Within PBEsol, a neutral In_i center in InP (indium phosphide) (32-site supercell, μ_P at the P-rich limit) is found to have a ΔEf of 3.9 eV. Within PBE, ordered InSb0.5As0.25P0.25 [P-42m] is found to have an average volume per atom of 32 Å^3/atom. A neutral Mg vacancy (site 2 of 4) in Mg6O5S [P2/m] (24-atom cell) was studied in rVV10 (remark: doubtful: the moment doesn't fit the electron count, so bands are partly filled on this k-mesh), where its calculated max. energy gap near EF equals 2.830 eV and its calculated E_LUMO − E_HOMO equals 0.000 eV. Within PET-OMAD-S (machine-learned potential), a neutral Cu_i center in ordered W0.5Mo0.5SSe [P3m1] (24 atoms per supercell, pure elements as reference) (remark: doubtful: it includes the strain energy of another functional's geometry) is found to have a ΔEf of 0.6 eV. A 2D slab of ordered FeS0.5Se0.5 [P4mm] (2 monolayers) was studied in LDA (remark: doubtful), where its electronic DOS in a window of about ±0.2 eV centered on the Fermi energy equals 0.624 states/eV per atom. Within LDA, the (10-10) surface of GaN (gallium nitride) (8.3 Å thick film) (remark: doubtful: it includes the strain energy of another functional's geometry) is found to have a surface energy of 1.9 J m⁻². Within SCAN, a (100) surface slab of LaGaO3 (lanthanum gallate) (about 8 Å thick, with selenium in place of the outermost oxygen) is found to have an ionization energy of 6.2 eV. Within PBE+D2, Sn3S5Se [P3m1] is found to have a calculated max. energy gap near EF of 0.766 eV and a calculated E_LUMO − E_HOMO of 0.766 eV.